DFT results

(Mg, W) co-doped layered hexagonal GaN with 6.25% Mg and 2.08% W on the cation sites, layers held flat, cell and ions relaxed to zero stress, single Ga44Mg3WN48 SQS cell; r2SCAN meta-GGA (remark: not checked against measurements); a-axis lattice parameter 3.323 angstrom; c-axis lattice constant 4.708 angstrom
clean (10-10) surface of GaN, Si atom (in C4H13N2Si; bonded to H and 2 N, and to N of the surface) of reacted SiH(NMe2)3 (split into C4H13N2Si (on Ga and N) and C2H6N (on Ga)), coverage 1.01 × 10¹⁴ cm⁻²; r²SCAN ΔSCF on r²SCAN+rVV10 geometries (remark: its lab check passed, but had no case like this; other products may be lower); binding energy Eb of the silicon 2p3/2 level with respect to the vacuum level of the surface without adsorbates (calibrated to one measured line) 106.50 eV
InAlP2 (P-4m2, no. 115), Ru_In; HSE06 hybrid DFT; minimum Ru–P interatomic distance in charge state -2 2.36 angstrom; distance of the Ru atom from the lattice site, charge -2 0.01 angstrom
1,5-cyclooctadiene ligand loss from Pt(CH3)(cod)* on Pt(111), leaving Pt(CH3)* and cod* on the surface, cod: 1,5-cyclooctadiene; r²SCAN+rVV10//rev-vdW-DF2 (remark: this method puts whole depositions too far uphill); ΔE_rxn (species adsorbed separately) -0.10 eV
scission of the Sn-O bond of Sn(OH)3-OSn(OH)2CH3 by HF2⁻ in aqueous medium, with Sn(OH)3-OSn(OH)2CH3 a cluster model of a tin-oxo resist, 3 extra explicit H2O, [etchant] = 1 M, incoming ligand coordinates to the metal first; ωB97M-V/SMD//B3LYP-D4 (remark: this method missed its lab check; the metal has fewer neighbors than in many solids, so may react far more easily than its film; the metal may hold too few waters; ωB97M-V's barriers on metals are below measured ones; forms with a further bridge, which can be much lower, were left out); ΔG‡ at 25 °C (maximum rise in G from the reactants or any prior minimum) 42.8 kJ mol⁻¹; decadic logarithm of the Eyring–Polanyi rate per bond in s⁻¹ at 25 °C with etchant at 1 mol dm⁻³ 5.3
an O vacancy near the interface of SiO2 on 4H-SiC(11-20), 3.2 Å into the amorphous SiO2 from interface 1, total charge 0, reaction: Si-Si + H2 → Si-H + H-Si; HSE06 + transition-state theory with a kT/h prefactor (remark: one path at one site in one model; may include a change elsewhere in the stack; not checked against measurements); log10 of the zero-point-energy-corrected forward reaction frequency in Hz (s⁻¹) at 125 °C -21.1; log10 of the zero-point-energy-corrected forward reaction frequency in Hz (s⁻¹) at 400 °C -7.0; log10(k_reverse [s⁻¹]) at 125 °C, incl. ZPE -21.3; log10(k_reverse [s⁻¹]) at 400 °C, incl. ZPE -7.1
wurtzite BeO (P6_3mc, no. 186), Sc_Be; DD-RSH-CAM (remark: this method missed its lab check on levels); luminescence band width at 300 K for capture of a hole by the defect with charge 0 0.85 eV
substitutional Cr on the Al site at the Σ3 (111)[1-10] symmetric tilt grain boundary of CsCl-type RhAl, 0.61 nm² per solute atom; r2SCAN meta-GGA (remark: not checked against measurements); solute segregation energy to the energetically preferred site from a substitutional site in bulk RhAl (negative if bound) 0.03 eV
RuSi (Pm-3m, no. 221), Mo_Ru, chemical-potential range limited by precipitation of the pure elements or by vacancies forming spontaneously, without other compounds as competing phases; PBEsol on r²SCAN geometries (remark: not checked against measurements; may not be converged with the cell's size); solution energy of Mo under Ru-rich conditions, relative to bulk Mo 0.17 eV; solution energy of Mo under Si-rich conditions, relative to bulk Mo -0.75 eV
clean amorphous Al2O3 surface, In atom (bonded to 2 C, and to O of the surface) of intact adsorbed InMe3, coverage 0.90 × 10¹⁴ cm⁻²; r²SCAN ΔSCF on r²SCAN+rVV10 geometries (remark: not checked against measurements; one small patch, and a learned potential made the glass; partly dissociated, with a bond stretched by over 18%; at best metastable, as a reacted form is lower); In 3d5/2 chemical shift with respect to In bonded to 3 C in trimethylindium (TMI) vapor 0.45 eV; initial-state contribution to the In 3d5/2 core-level shift relative to In bonded to 3 C in gaseous InMe3 1.28 eV; final-state relaxation contribution to the In 3d5/2 XPS shift relative to In bonded to 3 C in the gas-phase InMe3 molecule -0.83 eV
reaction Ni(EtCp)2* + O* → Ni(cyclo[C(CHCH3)CHCHCHCH])(EtCp)* + OH* on Ni(111); harmonic transition-state theory on RPBE//rev-vdW-DF2 (remark: an adsorbate's ring lies on the surface, and has nearly left its metal; the barrier may be too low, as DFT didn't follow the whole path); log10 kb (s⁻¹ per site, unit coverages) at 300 °C 5.4
a single Ti adatom on monolayer h-BN; HSE06//r²SCAN+rVV10 (remark: the same calculation in r2SCAN+rVV10 missed its lab check on barriers); lowest-barrier direction's hop activation energy 0.162 eV
the bcc W(110) / 4 atomic planes of W2N (fcc metal with ordered N in half of its octahedral holes)(001) / bcc W(110) junction, listed from the bottom up, matched at 8:3:8 surface cells, strained by up to 3%, each crystal's close-packed rows turned from the last one's by 8° then 8°; RPBE (remark: the same calculation in r2SCAN missed its lab check; an idealized interface; a layer is distorted or partly rebuilt; a lower structure may exist); work of adhesion Wad between the bottom W layer and the W2N 4.42 J m-2
dangling bond on a Ge atom back-bonded to two Ge and one Si, near the interface between SiO2 and unstrained Si0.25Ge0.75(001), 0.5 Å into the Si0.25Ge0.75 from interface 2, total charge 0, reaction: Ge• + NH3 → Ge-NH2 + H; r²SCAN+rVV10 (remark: one path at one site in one model; the bonds that change differ from those named; the released atom ends up bonded, not free; not checked against measurements); energy at the top of the minimum-energy path relative to the unreacted neutral dangling bond and isolated NH3 0.60 eV; relative energy of the final state (zero: separated neutral dangling bond and NH3 gas molecule) 0.21 eV
amorphous oxide of Ga and Zn in the atomic ratio 5:1, Ga atom (bonded to 4 O; to 5 O without the defect; 2.18 Å from the defect) at an O vacancy (charge +2; the missing O was bonded to 3 Ga; nearest metals Ga at 2.2 Å, Ga at 2.5 Å, Ga at 2.6 Å, Ga at 3.1 Å and Zn at 3.1 Å); HSE06 on r²SCAN geometries (remark: such values missed their lab check; a learned potential made the glass); ⁷¹Ga QCC (C_Q) -31.1 MHz
product complex of the gas-phase abstraction Ru(C6H6)(chd) + O → Ru(cyclo[CH2CHCHCHCHCH])(C6H6) + OH, triplet; chd: 1,3-cyclohexadiene; ωB97M-V//ωB97X-D3(BJ) (remark: not checked against measurements); enthalpy change from the free reactants at 298 K -266.5 kJ mol⁻¹